Simulation summary

formula	symmetry	system	method	result
Ba₂Nb₂O₇	No. 36	at the lattice parameters of Sr₂Nb₂O₇	DFT (PBEsol)	mean distance to the nearest neighbour 2.037 Å; mean distance from the Ba site to its first shell of neighbours 2.750 Å
As₂Pb₂O₇	No. 227	-	SevenNet-0 (machine-learned potential)	volume 13.0 Å³/atom
SnO	-	two-dimensional structure, uniaxially strained in-plane by +2.25%, normal to a shortest lattice vector, remaining dimensions unchanged	DFT-LDA	ionization energy 5.51 eV
MgW₂	No. 227	-	DFT (PBE)	lowest optical phonon at the zone centre (negative if imaginary) 91.11 cm⁻¹
BN	No. 187	-	GFN1-xTB (tight binding)	elastic constant C33 9.90 GPa; elastic constant C44 0.40 GPa
Sr₂SnFeO₆	No. 225	-	LAK	volume 12.6 Å³/atom
YGe₂SbS₅	-	two-dimensional structure	HSE06@PBE	theoretical smallest direct gap 1.220 eV
ordered Ga₀.₅In₀.₅N	No. 156	0.5 GPa	DFT (PBE)	volume 13.9 Å³/atom